Within r2SCAN meta-GGA, 6H-perovskite Ba3CaSb2O9 is found to have a barium 5p occupation number per atom of 5.9, a centre of gravity of the occupied Ba 5p states with respect to the top of the valence band of -10.56 eV, an antimony 5s occupation number per atom of 0.7, a centre of gravity of the occupied Sb 5s states with respect to the top of the valence band of -7.09 eV, an antimony 5p occupation number per atom of 1.1 and a centre of gravity of the occupied Sb 5p states with respect to the top of the valence band of -3.75 eV.

Within r2SCAN meta-GGA, Mg3Rh2Ga3 (space group Cmcm) is found to have a rhodium 4d occupation number per atom of 8.6, an occupied Rh 4d band centre relative to E_F of -2.52 eV, a gallium 4s occupation number per atom of 1.3, an occupied Ga 4s band centre relative to E_F of -6.53 eV, a gallium 4p occupation number per atom of 2.6 and an occupied Ga 4p band centre relative to E_F of -3.27 eV.

Ti3TaNb (space group C2/m) was studied in r2SCAN meta-GGA, where its titanium 3d occupation number per atom equals 2.9, its occupied Ti 3d band centre relative to E_F equals -1.22 eV, its tantalum 5d occupation number per atom equals 4.1, its occupied Ta 5d band centre relative to E_F equals -1.74 eV, its niobium 4d occupation number per atom equals 4.5 and its occupied Nb 4d band centre relative to E_F equals -1.64 eV.

Within r2SCAN meta-GGA, Zr2P (space group Cmmm) is found to have a zirconium 4d occupation number per atom of 3.1, an occupied Zr 4d band centre relative to E_F of -1.88 eV, a phosphorus 3p occupation number per atom of 3.7 and an occupied P 3p band centre relative to E_F of -3.90 eV.

MgZr2Pd3 (space group P4/mmm) was studied in r2SCAN meta-GGA, where its zirconium 4d occupation number per atom equals 2.9, its occupied Zr 4d band centre relative to E_F equals -2.58 eV, its palladium 4d occupation number per atom equals 9.3 and its occupied Pd 4d band centre relative to E_F equals -3.75 eV.

Within r²SCAN+rVV10, Cs6K3AlSb4 (space group P63/mmc) is found to have a cesium 5p occupation number per atom of 6.0, a centre of gravity of the occupied Cs 5p states with respect to the top of the valence band of -9.86 eV, a potassium 3p occupation number per atom of 6.0, a centre of gravity of the occupied K 3p states with respect to the top of the valence band of -14.78 eV, an aluminum 3p occupation number per atom of 2.1 and an antimony 5s occupation number per atom of 1.7.

Within r2SCAN meta-GGA, Cr2Al (space group I4/mmm) is found to have a chromium 3d occupation number per atom of 5.1, an occupied Cr 3d band centre relative to E_F of -2.55 eV, an aluminum 3p occupation number per atom of 2.4 and an occupied Al 3p band centre relative to E_F of -3.74 eV.

Rb3Pu2HfTe6 (space group C2/m) was studied in r²SCAN+rVV10, where its rubidium 4p occupation number per atom equals 6.0, its occupied Rb 4p band centre relative to E_F equals -12.64 eV, its plutonium 6d occupation number per atom equals 1.9, its plutonium 5f occupation number per atom equals 5.6, its occupied Pu 5f band centre relative to E_F equals -0.91 eV and its hafnium 5d occupation number per atom equals 2.7.

Ba9Sb3N2 (space group P-3m1) was studied in r²SCAN+rVV10, where its nitrogen 2p occupation number per atom equals 4.7 and its occupied N 2p band centre relative to E_F equals -2.67 eV.

Within r2SCAN meta-GGA, YSc4Ag5 (space group P4/mmm) is found to have an yttrium 4d occupation number per atom of 2.2, an occupied Y 4d band centre relative to E_F of -1.90 eV, a scandium 3d occupation number per atom of 1.8, an occupied Sc 3d band centre relative to E_F of -1.75 eV, a silver 4d occupation number per atom of 9.7 and an occupied Ag 4d band centre relative to E_F of -5.34 eV.

Within r2SCAN meta-GGA, WRhIr4 (space group Cmmm) is found to have a tungsten 5d occupation number per atom of 4.8, an occupied W 5d band centre relative to E_F of -3.98 eV, a rhodium 4d occupation number per atom of 8.1, an occupied Rh 4d band centre relative to E_F of -3.70 eV, an iridium 5d occupation number per atom of 7.9 and an occupied Ir 5d band centre relative to E_F of -3.73 eV.

Sr2IrCuIn4 (space group Amm2) was studied in r2SCAN meta-GGA, where its iridium 5d occupation number per atom equals 8.3, its occupied Ir 5d band centre relative to E_F equals -2.13 eV, its copper 3d occupation number per atom equals 9.7, its occupied Cu 3d band centre relative to E_F equals -3.21 eV, its indium 5s occupation number per atom equals 1.3 and its occupied In 5s band centre relative to E_F equals -5.61 eV.

KCuBr3 (space group P21/c) was studied in r²SCAN+U+rVV10, where its potassium 3p occupation number per atom equals 6.0, its centre of gravity of the occupied K 3p states with respect to the top of the valence band equals -12.23 eV, its copper 3d occupation number per atom equals 9.5, its centre of gravity of the occupied Cu 3d states with respect to the top of the valence band equals -3.32 eV, its bromine 4p occupation number per atom equals 5.5 and its centre of gravity of the occupied Br 4p states with respect to the top of the valence band equals -1.73 eV.

Within r²SCAN+rVV10, Ba2BiInS5 (space group Cmc21) is found to have a barium 5p occupation number per atom of 6.0, a centre of gravity of the occupied Ba 5p states with respect to the top of the valence band of -12.00 eV, a bismuth 6s occupation number per atom of 1.9, a centre of gravity of the occupied Bi 6s states with respect to the top of the valence band of -9.64 eV, a bismuth 6p occupation number per atom of 2.2 and an indium 5s occupation number per atom of 1.0.

Within r2SCAN meta-GGA, YF3 (yttrium(III) fluoride) (space group P-3c1) is found to have an yttrium 4d occupation number per atom of 0.9, a centre of gravity of the occupied Y 4d states with respect to the top of the valence band of -2.62 eV, a fluorine 2p occupation number per atom of 5.6 and a centre of gravity of the occupied F 2p states with respect to the top of the valence band of -1.72 eV.

ordered BaTe0.5S0.5 (space group Pmmn) was studied in r²SCAN+rVV10, where its sulfur 3p occupation number per atom equals 5.5 and its centre of gravity of the occupied S 3p states with respect to the top of the valence band equals -1.43 eV.

Within r2SCAN meta-GGA, Na2Sc(CO3)(PO4) (space group P21/m) is found to have an oxygen 2p occupation number per atom of 4.9 and a centre of gravity of the occupied O 2p states with respect to the top of the valence band of -2.81 eV.

CuMgSnS4 (space group Imma) was studied in r2SCAN meta-GGA, where its copper 3d occupation number per atom equals 9.5, its occupied Cu 3d band centre relative to E_F equals -2.04 eV, its tin 5s occupation number per atom equals 1.2, its occupied Sn 5s band centre relative to E_F equals -8.04 eV, its tin 5p occupation number per atom equals 2.0 and its sulfur 3p occupation number per atom equals 4.8.

Within r²SCAN+rVV10, Ba2HgAsP (space group Cmc21) is found to have an arsenic 4p occupation number per atom of 4.8, a centre of gravity of the occupied As 4p states with respect to the top of the valence band of -1.32 eV, a phosphorus 3p occupation number per atom of 4.7 and a centre of gravity of the occupied P 3p states with respect to the top of the valence band of -1.77 eV.

Within r²SCAN+rVV10, BaSrCdBiSb (space group Cmc21) is found to have a bismuth 6p occupation number per atom of 4.8, a centre of gravity of the occupied Bi 6p states with respect to the top of the valence band of -1.42 eV, an antimony 5s occupation number per atom of 1.8, a centre of gravity of the occupied Sb 5s states with respect to the top of the valence band of -8.70 eV, an antimony 5p occupation number per atom of 4.8 and a centre of gravity of the occupied Sb 5p states with respect to the top of the valence band of -1.65 eV.

Within r2SCAN meta-GGA, Sc2MoNi9 (space group P4/mmm) is found to have a scandium 3d occupation number per atom of 2.1, an occupied Sc 3d band centre relative to E_F of -2.83 eV, a molybdenum 4d occupation number per atom of 5.4, an occupied Mo 4d band centre relative to E_F of -3.89 eV, a nickel 3d occupation number per atom of 8.9 and an occupied Ni 3d band centre relative to E_F of -2.24 eV.

Y2MgInN (space group P4/mmm) was studied in r2SCAN meta-GGA, where its nitrogen 2p occupation number per atom equals 4.4 and its occupied N 2p band centre relative to E_F equals -3.81 eV.

Within r²SCAN+U, Ni5Sb(PO4)6 (space group R3) is found to have a nickel 3d occupation number per atom of 8.1, a centre of gravity of the occupied Ni 3d states with respect to the top of the valence band of -2.60 eV, an antimony 5s occupation number per atom of 0.7, a centre of gravity of the occupied Sb 5s states with respect to the top of the valence band of -10.46 eV, an antimony 5p occupation number per atom of 1.1 and a centre of gravity of the occupied Sb 5p states with respect to the top of the valence band of -7.22 eV.

La2Zn3Al5 (space group Ibam) was studied in r2SCAN meta-GGA, where its lanthanum 5d occupation number per atom equals 2.5, its occupied La 5d band centre relative to E_F equals -2.24 eV, its lanthanum 4f occupation number per atom equals 0.1, its occupied La 4f band centre relative to E_F equals -1.67 eV, its zinc 3d occupation number per atom equals 9.9 and its occupied Zn 3d band centre relative to E_F equals -7.77 eV.